[r²SCANh] ordered Cu₂Mg₀.₁₂₅Hg₀.₈₇₅GeS₄ (space group Cm): mass density = 5.31 g/cc, formation energy ΔEcp relative to the most competing phases = 1 meV atom⁻¹